Calculated properties

Compound & Space group & System & Method & Remark & Result \\
\hline
GaSb & F-43m & interstitial Li at the intrinsic stacking fault on (111), charge +1 & DFT (r2SCAN) & not checked against measurements & minimum segregation energy over sites in the planar fault, for the side of the polar fault on which the defect has the lower energy, negative if bound to the fault -0.003 eV; dopant segregation energy at the most favorable site near the fault, taken from the side of the polar fault with the lower dopant energy, negative values meaning segregation is favored -0.008 eV \\
Cu$_2$O(100) surface bearing 5.6 bridging OH groups per nm², representing the native oxide of copper & - & reaction C6H6N* + H* → aniline at a full inhibitor layer of aniline (bound by aniline + OH* → C6H6N* + H2O; 4.2 per nm²), 1.43 nm² cell & r2SCAN+rVV10 & this method missed its lab check on layers' densities and losses & reaction energy before product desorption 1.37 eV; ΔE$_{rxn}$ to the separated products 3.20 eV; E$_{des}$ of the gaseous product 1.82 eV \\
α-cristobalite SiO$_2$(101) slab with 4.9 surface F per nm² plus 2 F in place of each of 1.2 O per nm² & - & reaction O(surface) + 2 HF(g) → 2 F(surface) + H2O(g), 1.63 nm² cell & HSE06//r2SCAN+rVV10 & not checked against measurements & cumulative average reaction energy up to this coverage, starting from zero -0.70 eV; interval-averaged reaction energy (coverage from 0.6/nm² to the current coverage) -0.74 eV \\
surface Al vacancy on Al-terminated RhAl(111) (CsCl structure) & - & ideal cut, lowest-energy termination & DFT (PBEsol) & not checked against measurements; this ideal face wouldn't be stable in equilibrium & effective formation energy at 300 °C relative to the stoichiometric bulk crystal 0.70 eV \\